Computed values

crystal & space group & case & theory & remark & overall reaction energy per atom removed [eV] \\
\hline
amorphous form of GaF$_3$ & - & reaction Ga* + 3 F* + Zn(C2H5)2(g) → Ga vacancy + GaF2(C2H5)(g) + ZnF(C2H5)(g) at a top Ga atom (originally bonded to 5 F), 1.39 nm² cell & r2SCAN+rVV10 & this method missed its lab check on which materials etch; one site of one small amorphous model & 2.38 \\
LaCl$_3$ (bulk) & P63/m & etch reaction LaCl3(s) + 2 HCOOH(g) → LaCl(HCOO)2(g) + 2 HCl(g) & HSE06-D3(BJ)//r2SCAN+rVV10 & only r2SCAN+rVV10 has a lab check's verdict & 3.39 \\
amorphous form of ZrF$_4$ & - & reaction Zr* + 4 F* + H2(g) → Zr vacancy + ZrHF3(g) + HF(g) at a top Zr atom (originally bonded to 6 F), 1.39 nm² cell & RPBE//r2SCAN+rVV10 & r2SCAN+rVV10 missed its lab check on which materials etch; one site of one small amorphous model & 3.44 \\
fluorinated m-ZrO$_2$(-111), F areal density 18.0 × 10¹⁴ cm⁻² & - & reaction Zr* + 4 F* + C2H6(g) → Zr vacancy + ZrF3(C2H5)(g) + HF(g) at a top Zr atom (originally bonded to 6 F; already out on the surface, 6.4 Å from its lattice site), in a rebuilt form of the surface, 1.33 nm² cell & rev-vdW-DF2//r2SCAN+rVV10 & r2SCAN+rVV10 missed its lab check on which materials etch; the surface has many rebuilt forms, and lower ones may exist; the surface is metastable, as it has a lower form & 4.39 \\
bulk ScF3 & Pm-3m & etch reaction ScF3(s) + CH3SH(g) → ScF2(SCH3)(g) + HF(g) & RPBE//r2SCAN+rVV10 & only r2SCAN+rVV10 has a lab check's verdict & 3.40 \\
SnF4(001) & - & reaction Sn* + 4 F* + PEt3(g) → Sn vacancy + SnF4(PEt3)(g) at a top Sn atom (originally bonded to 6 F), 1.65 nm² cell & rev-vdW-DF2//r2SCAN+rVV10 & not checked against measurements & 1.74 \\
fluorinated α-Al2O3(0001), with 15.3 F per nm² & - & reaction Al* + 3 F* + 2 iPrOH(g) → Al vacancy + AlF(OiPr)2(g) + 2 HF(g) at a top Al atom (originally bonded to 3 O and 3 F), 1.37 nm² cell & RPBE//r2SCAN+rVV10 & r2SCAN+rVV10 missed its lab check on which materials etch & 3.58 \\
AgCl surface with (100) orientation & - & reaction Ag* + Cl* + Hhfac(g) → Ag vacancy + Ag(hfac)(g) + HCl(g) at a top Ag atom (originally bonded to 4 Cl), 1.81 nm² cell & RPBE//r2SCAN+rVV10 & r2SCAN+rVV10 missed its lab check on which materials etch; the whole slab distorted, so it may not be the real surface & 1.46 \\
ZnF$_2$ (bulk) & P42/mnm & etch reaction ZnF2(s) + CH3COOH(g) → ZnF(CH3COO)(g) + HF(g) & rev-vdW-DF2//r2SCAN+rVV10 & only r2SCAN+rVV10 has a lab check's verdict & 2.04 \\
(01-12) surface of α-AlF$_3$ at its hexacoordinate site & - & reaction Al* + 3 F* + 3 NH3(g) → Al vacancy + Al(NH2)3(g) + 3 HF(g) at a top Al atom (originally bonded to 6 F), 1.92 nm² cell & RPBE//r2SCAN+rVV10 & r2SCAN+rVV10 missed its lab check on which materials etch & 6.33 \\
(100) surface of δ-ZnCl$_2$ & - & reaction Zn* + 2 Cl* + HI(g) → Zn vacancy + ZnClI(g) + HCl(g) at a top Zn atom (originally bonded to 4 Cl), 1.82 nm² cell & HSE06-D3(BJ)//r2SCAN+rVV10 & r2SCAN+rVV10 missed its lab check on which materials etch & 2.32 \\
fluorinated (111)-oriented slab of bixbyite In$_2$O$_3$ with 3.4 × 10¹⁴ fluorine atoms per cm² & - & reaction In* + 3 F* + 3 CH3COOH(g) → In vacancy + In(CH3COO)3(g) + 3 HF(g) at a top In atom (originally bonded to 3 O and 3 F), 1.78 nm² cell & HSE06-D3(BJ)//r2SCAN+rVV10 & r2SCAN+rVV10 missed its lab check on which materials etch & 4.70 \\